HSE12s predicts that tungsten diarsenide (P63/mmc, #194) has a volume of 18.8 Å³ per atom. HSE gives Ga3AlNAs3 (Pm, #6) ((001) biaxial strain, ε∥ = +1%, ε⊥ = 0) an energy relative to the unstrained cell of 1.910 meV/atom and a mean in-plane stress, positive in tension of 1.808 GPa. GGA-PBEsol predicts that Na3Li3TePo2 (Imm2, #44) (ε = +2.25% along [001], all other strain components zero) (remark: without LO-TO splitting) has a highest zone-center phonon frequency of 249 cm⁻¹. optB86b-vdW gives Ga2NP (Cm, #8) a density of states within about 0.4 eV of the Fermi level of 0.075 states/eV per atom.